Calculations on the (010) surface of Pd5Ag [Cmmm, No. 65] (17.6 Å thick film) with HSE yield a workfunction of 5.10 eV.